1. gas-phase dissociative electron attachment e⁻ + RhCp(py) → Rh(py)⁻ (rearranged) + Cp, py: pyridine: r2SCAN-D4//ωB97X-D3(BJ) (remark: not checked against measurements) 0 K thermochemical limit for the reaction 2.99 eV
2. gas-phase reaction Al(CH3CH(CH3)O)(CH3)2 + SiH3NHSiH3 → Al(N(SiH3)2)(CH3)2 + CH3CH(CH3)OH, second reactant: a molecular model of an imide bridge; surface modeled: silicon nitride: CCSD(T)//ωB97X-D3(BJ) (remark: not checked against measurements) heat of reaction ΔH at 298 K 30.9 kJ mol⁻¹
3. ordered Hf₀.₅Zr₀.₅O₂ [No. 4], boron incorporated on the zirconium sublattice (B_{Zr}), an ordered alloy, with chemical potentials relative to the elements of 0 eV for B and 0 eV for Zr: r2SCAN with HSE06 band edges (remark: not checked against measurements) defect formation energy of the +3 charge state for E_F at the valence band edge 4.62 eV, defect formation energy of the +2 charge state for E_F at the valence band edge 5.54 eV, defect formation energy of the +1 charge state for E_F at the valence band edge 6.70 eV, defect formation energy of the -1 charge state for E_F at the valence band edge 8.43 eV, defect formation energy E^f for a mid-gap Fermi level 5.58 eV
4. amorphous oxide with a metal composition of In:Ga:Zn = 1:1:2, O atom (bonded to 2 In and 2 Zn; 2.66 Å from the defect) at an O vacancy holding two H (charge +2; as one H on metal and a hydroxyl; the missing O was bonded to 3 In and 1 Zn; nearest metals Zn at 1.9 Å, In at 2.0 Å, In at 2.3 Å, In at 2.9 Å and Zn at 3.7 Å): DFT-r2SCAN (remark: such values missed their lab check; a learned potential made the glass) NQCC C_Q for ¹⁷O -3.36 MHz, η_Q 0.65
5. Ru(0001), with a quarter layer of O in hcp hollows (2×2), full inhibitor layer of (dimethylamino)trimethylsilane (bound by SiMe3(NMe2) → SiC3H9* + C2H6N*), 1.76 nm² cell, 1.1 molecules per nm²: r2SCAN+rVV10 maximum pinhole diameter after loss of the most weakly bound molecule 7.5 angstrom, van der Waals surface coverage 0.61, diameter of the widest gap between adsorbed molecules 3.3 angstrom, mean vertical distance from the surface to the molecules' topmost atoms 3.8 angstrom
6. ZrO₂:Lu (Pca2₁, 6.25% cation-site substitution, 1.56% of O sites vacant for charge balance), (111) film at -2% biaxial strain, one quasi-random Zr30Lu2O63 cell: DFT-r2SCAN (remark: not checked against measurements) mean static relative permittivity at constant strain 24.5, through-thickness static dielectric constant at fixed strain 25.1, average ion-clamped dielectric constant ε_∞ 4.96, static relative permittivity ε_r along the long axis a at constant strain 20.5, static dielectric constant along b at fixed strain 25.3, κ along the polar axis c (static, fixed strain) 27.8
7. gaseous Sn(OEt)⁻, triplet, anion of: ethoxotin: ωB97X-D3(BJ) Hirshfeld charge on Sn -0.51 e, Hirshfeld charge on the ethoxy ligand -0.49 e, Sn Hirshfeld spin population 1.85, Hirshfeld ρ_spin(OEt) 0.15
8. tetragonal Mo₂B, r2SCAN structure: LAK + Boltzmann transport with a constant mean free path (remark: the same calculation in r2SCAN missed its lab check; the lattice has imaginary phonons at 295 K in one or more functionals) effective carrier density derived from the magnitude of the averaged Hall coefficient at 295 K 3.52 ×10²² cm⁻³, Hall mobility μ_H at 295 K per nanometer of mean free path 2.18 cm2/V·s